When gas-phase silyl group transfer between TaI5 and Si2Cl6 producing Ta(SiCl3)I4 and SiCl3I is calculated with transition-state theory with Eckart tunneling on r²SCAN-D4//ωB97X-D3(BJ) (remark: not checked against measurements), the log₁₀ of the rate coefficient in cm³ molecule⁻¹ s⁻¹ at 100 °C in the high-pressure limit is -43.9, the log₁₀ of the rate coefficient in cm³ molecule⁻¹ s⁻¹ at 200 °C in the high-pressure limit is -38.1, the log₁₀ of the rate coefficient in cm³ molecule⁻¹ s⁻¹ at 300 °C in the high-pressure limit is -34.2 and the log₁₀ of the rate coefficient in cm³ molecule⁻¹ s⁻¹ at 400 °C in the high-pressure limit is -31.5. When rupture of the Si-N bond of Si(OH)3-NHSi(OH)3 (cluster model of silicon nitride) in aqueous solution by the anion HO2⁻ with its O-O bond kept (3 extra explicit H2O, [etchant] = 1 M, associative pathway) is calculated with r²SCAN-D4/SMD//B3LYP-D4 (remark: this method missed its lab check), the free energy of the product complex with respect to the isolated reactants at 25 °C is -56.8 kJ/mol.